hexagonal GaS (uniaxial [11-20] strain of +0.75%) was studied in r²SCAN+D3(BJ), where its mean electron effective mass equals 0.45 m_e. TaSi3C4 (Amm2) (at 6 GPa) was studied in DFT-PBEsol, where its volume equals 11.0 Å³/atom. A sheet of Sn2SeTe (-1.2% biaxial strain in its plane) was studied in DFT (LDA), where its energy relative to the unstrained cell equals 3.521 meV/atom and its mean in-plane stress, positive in tension equals -1.887 N/m. Si2Se3 (P-31m) was studied in r²SCAN+rVV10, where its density equals 4.338 g/cm³, its mean distance to the nearest neighbour equals 2.347 Å, its lattice constant a equals 6.263 Å, its lattice constant c equals 6.604 Å and its mean distance from the Se site to its 3 nearest neighbours equals 2.522 Å. LaIr2GaSi (I4mm) was studied in DFT-r2SCAN, where its volume equals 18.3 Å³/atom. BaAgTeF (P4/nmm) was studied in DFT-HSE06, where its calculated band gap equals 2.62 eV. Within PBEsol+D3, AlGeTe3 (P-31m) is found to have a calculated band gap of 0.98 eV. Within DFT-r2SCAN, Hf2TiPd4Bi4 (Pm) is found to have a volume of 22.1 Å³/atom. Within MS1, MnCu3Zn4 (P4/mmm) is found to have a net magnetic moment of 0.35 μB/atom. BaMnAs2O8 (C2/m) was studied in DFT-r2SCAN, where its formation energy equals -1.96 eV/atom. BaAg2Pd (Cmcm) (-0.8% (100) biaxial strain) was studied in DFT-r2SCAN, where its density of states within about 0.2 eV of the Fermi level equals 0.358 states/eV per atom, its energy relative to the unstrained cell equals 0.725 meV/atom and its mean in-plane stress, positive in tension equals -0.421 GPa. Within MS1, YbOCl (R-3m) (uniaxial [11-20] strain of -2%) (remark: 4f levels left out) is found to have a hole mass (harmonic mean over directions) of 2.100 m_e.